[MACE-MPA-0 (machine-learned potential)] tungsten titanium carbide (WTi3C4) (space group R-3m), (11-20) face, slab thickness = 4.6 Å: surface energy σ = 3.23 J/m^2
[PBEsol] CrSe (chromium(II) selenide) (space group P63/mmc), (11-20) face, slab thickness = 5.5 Å (remark: not the ground state): surface energy σ = 0.78 J/m^2
[r2SCAN] Sn2SeTe (11-20) surface (space group R-3m), slab thickness = 8.7 Å (remark: doubtful: it includes the strain energy of another functional's geometry): surface energy σ = 0.20 J/m^2
[LDA] hafnium zirconium nitride (HfZr2N3) (space group I4/mmm), (110) face, slab thickness = 6.9 Å (remark: doubtful: it includes the strain energy of another functional's geometry): surface energy σ = 1.94 J/m^2
[WC] gallium aluminum phosphide (GaAl2P3) (space group Imm2), (100) face, slab thickness = 5.8 Å (remark: doubtful: it includes the strain energy of another functional's geometry): surface energy σ = 1.01 J/m^2
[PET-OMat-S (machine-learned potential)] SnGeSb2 (110) surface (space group I-42d), slab thickness = 8.6 Å: surface energy σ = 0.25 J/m^2
[PBE] intermetallic TaMo4 (010) surface (space group Fmmm), slab thickness = 9.1 Å: surface energy σ = 2.72 J/m^2
[SevenNet-l3i5 (machine-learned potential)] beta-silicon nitride (0001) surface, slab thickness = 4.4 Å: surface energy σ = 2.78 J/m^2; vs expt.: Si3N4 (phase not stated): mean surface energy 1.8 J/m² (powder, clean, not oxidised)
[PBEsol] ThCr2Si2-type LaNi2As2 (101) surface, slab thickness = 11.4 Å: surface energy σ = 1.17 J/m^2
[LDA] B1 tantalum monocarbide (110) surface, slab thickness = 9.4 Å (remark: doubtful: it includes the strain energy of another functional's geometry): surface energy σ = 3.89 J/m^2; vs expt.: TaC (phase not stated): mean surface energy 1.29 J/m² (1373 K)
[LDA] LiSbTe2 (11-20) surface (space group R-3m), slab thickness = 8.5 Å (remark: doubtful: it includes the strain energy of another functional's geometry): surface energy σ = 0.40 J/m^2
[r2SCAN] intermetallic NbCo2Al (110) surface (space group P4/mmm), slab thickness = 7.8 Å: surface energy σ = 2.59 J/m^2